[PBEsol] cubic Fe in Fm-3m, (001) facet, slab thickness = 20.5 Å (remark: doubtful): electronic density of states near the Fermi level (within about 0.2 eV) = 1.828 states/eV per atom
[PBE] trigonal Ge1 Si1 Ta1 in P3212, (0001) facet, slab thickness = 8.9 Å (remark: doubtful): electronic density of states near the Fermi level (within about 0.2 eV) = 0.719 states/eV per atom
[PBE+D3(BJ)] trigonal Bi2 Cu1 La1 Se5 in P3m1, Cl_Se (site 5 of 5), 1 out of 20 (remark: doubtful: the moment doesn't fit the electron count, so bands are partly filled on this k-mesh): total magnetic moment per cell = 0.562 Bohr magnetons, maximum spin magnetic moment on a single atom = 0.056 Bohr magnetons
[PBEsol] trigonal As1 Ga2 P1 in P3m1: lattice constant a = 3.909 Å, c lattice constant = 6.446 Å, crystal density = 4.776 g/cm^3, mean nearest-neighbor separation = 2.381 Å, shortest interatomic distance d_min = 2.363 Å
[HSE06@PBE] orthorhombic N2 O1 Si2 in Cmc21, (110) facet, slab thickness = 9.4 Å: calculated min. direct gap = 5.386 eV
[PET-OMAD-S (machine-learned potential)] θ-Al2O3 in C2/m, (001) surface, 5.5 Å film: specific surface energy = 1.12 J/m^2; vs experimental value: Al2O3 (phase not stated): mean surface energy = 0.905 J/m² (polycrystal)
[PBEsol] hexagonal O2 Si1 in P6322, neutral Vac_O (site 2 of 2), O-rich limit, 36-atom supercell (remark: doubtful: the cell's symmetry or starting geometry may have kept it from a lower structure): formation energy = 5.41 eV
[PBE] cubic Ge7 Si1 in P-43m: crystal density = 4.739 g/cm^3, mean nearest-neighbor separation = 2.465 Å, lattice constant a = 5.728 Å, mean separation ⟨d⟩ between silicon and its 4 closest neighbors = 2.450 Å, mean separation ⟨d⟩ between germanium and its 4 closest neighbors = 2.485 Å